Compound  Space group  Method  Calculated VBM–CBM gap [eV]
sodium octaborate  P2_1/c  HSE06  7.20